r²SCAN+D3(BJ) run on monoclinic HfSSe (space group No. 11), free-standing 2D crystal, 2-layer slab (remark: doubtful) finished: average electron effective mass = 0.42 m_e
DFT-PBEsol run on hexagonal Ni6Ge2P (space group No. 189) finished: calculated E_gap = 0.0 eV
DFT-PBE run on rhombohedral caesium hexafluoroarsenate(11-20) surface (space group No. 148), 7.4 Å slab finished: CBM depth below vacuum = 3.4 eV
DFT-PBE run on In3Al2PAs4 (space group Cm), (010) surface, 8.4 Å film finished: CBM depth below vacuum = 3.9 eV
PBE0 run on triclinic Hf2Sn2TeS3Se4 (space group No. 1) finished: calculated E_gap = 2.3 eV
vdW-DF-cx run on orthorhombic intermetallic MoRuAl4(100) surface (space group No. 65), 4.5 Å slab finished: E_vac − EF = 4.3 eV
DFT-PBE run on C54 TiSi2 (space group Fddd), (100) surface, 4.8 Å film finished: E_vac − EF = 3.9 eV [experimental value: TiSi2 (Fddd): work function = 3.95 eV]
PBE+D3(BJ) run on brucite-type H2ZnO2 finished: calculated E_gap = 2.5 eV
DFT-PBEsol run on molybdenum, (001) slab, ~8 Å thick finished: DOS within ~0.2 eV of EF = 1.379 states/eV per atom
DFT (LDA) run on hexagonal tantalum niobium tungsten carbide (Ta3NbW2C6) (space group No. 189) finished: mean atomic volume = 11 Å3/atom
DFT-PBEsol run on monoclinic intermetallic Li2ScAg2 (space group No. 12) finished: DOS within ~0.2 eV of EF = 0.448 states/eV per atom
PBE+D3(BJ) run on CaAlBSnO6 (space group R3) (remark: doubtful: it includes the strain energy of another functional's geometry) finished: formation energy per atom = -2.4 eV per atom
r²SCAN+D3(BJ) run on trigonal SnZrS2Se2 (space group No. 156) finished: unit-cell parameter a = 3.736 Å, unit-cell parameter c = 12.08 Å
optB86b-vdW run on cubic molybdenum cobalt silicide (MoCoSi) (space group No. 216), (110) facet, 9.7 Å slab (remark: doubtful) finished: DOS within ~0.2 eV of EF = 0.606 states/eV per atom, spin polarization P close to the Fermi level = 5.00 %
DFT-PBE run on WC (space group P63/mmc), (10-10) surface, 5.1 Å film finished: E_vac − EF = 4.7 eV [experimental value: WC (P-6m2): work function = 3.6 eV (Richardson value, A = 2.7 A/cm2K2, thermionic emission)]
HSE06@PBE run on Ga3AlP2As2 (space group Cm), (010) surface, 5.9 Å film finished: ionisation energy = 5.7 eV
DFT-PBE run on orthorhombic titanium platinum silicide (TiPtSi2) (space group No. 31), (100) facet, 6.1 Å slab finished: average nearest-neighbor distance = 2.505 Å, film thickness t from the outermost nuclear positions = 4.313 Å, shortest interatomic distance = 2.435 Å
RPBE run on trigonal intermetallic PtCuAl3 (space group No. 156) (remark: doubtful: it includes the strain energy of another functional's geometry) finished: formation energy per atom = -0.6 eV per atom
DFT-PBEsol run on cubic aluminium(111) surface (space group No. 225), 11.6 Å slab finished: average nearest-neighbor distance = 2.842 Å, film thickness t from the outermost nuclear positions = 9.396 Å, shortest interatomic distance = 2.842 Å
r²SCAN+rVV10 run on Heusler VMn2Al(110) surface, 8.2 Å slab (remark: doubtful) finished: E_vac − EF = 4.9 eV
DFT-PBEsol run on rhombohedral zinc silicon nitride (space group No. 160) finished: single-crystal elastic constant C13 = 95.64 GPa, single-crystal elastic constant C33 = 369.6 GPa, single-crystal elastic constant C44 = 77.25 GPa
DFT-r2SCAN run on TaNbC2 (space group P4/mmm) finished: DOS within ~0.2 eV of EF = 0.312 states/eV per atom, average Fermi velocity = 9.284 10⁵ m/s
HSE06@PBE run on monoclinic Ge3Si(100) surface (space group No. 12), 13.0 Å layer with hydrogen surface passivation finished: calculated E_gap = 1.4 eV
DFT-PBEsol run on tetragonal intermetallic AlCu(110) surface (space group No. 123), 15.8 Å slab finished: average nearest-neighbor distance = 2.567 Å, film thickness t from the outermost nuclear positions = 14.10 Å, shortest interatomic distance = 2.507 Å
DFT-PBEsol run on monoclinic HfGeSi4N8 (space group No. 6), V_Si^0 (site 2 of 4), 42-atom supercell (remark: doubtful: the moment doesn't fit the electron count, so bands are partly filled on this k-mesh) finished: cell spin magnetic moment = 3.889 Bohr magnetons, largest atomic spin magnetic moment = 0.729 Bohr magnetons
DFT (LDA) run on monoclinic intermetallic Fe2Ni3(100) surface (space group No. 12), 7.1 Å slab finished: surface energy = 3.0 J/m2
DFT-PBE run on tetragonal magnesium manganese telluride (Mg3MnTe4) (space group No. 115), Sb_Mn, 1 out of 4 finished: calculated largest spacing between adjacent energy levels near the Fermi level = 0.242 eV, calculated electronic gap between occupied and empty levels = 0.000 eV
DFT-PBEsol run on trigonal Nb2CN(11-20) surface (space group No. 156), 6.5 Å slab finished: average nearest-neighbor distance = 1.979 Å, film thickness t from the outermost nuclear positions = 4.949 Å, shortest interatomic distance = 1.938 Å
DFT-PBE run on PbFCl-type zirconium oxide sulfide, Se_S, 1 out of 8 finished: substitution energy E_sub = 0.6 eV
DFT-PBE run on InBSbAs (space group P3m1), neutral Sb-on-As antisite, 36-atom cell finished: mean outward relaxation of the nearest neighbours around the defect = 0.147 Å, maximum host-atom displacement = 0.147 Å
DFT-r2SCAN run on MgZnO2 (space group R-3m), Au substituting for Zn, under -1.5% of biaxial strain in the (0001) plane ({111} on the underlying cubic axes), 25% Au finished: calculated largest spacing between adjacent energy levels near the Fermi level = 0.502 eV, calculated electronic gap between occupied and empty levels = 0.502 eV [experimental value: Mg0.5Zn0.5O (alloy): band gap = 4.5 eV (film)]
PBE+rVV10L run on cubic tantalum monophosphide (space group No. 225) finished: DOS within ~0.4 eV of EF = 0.621 states/eV per atom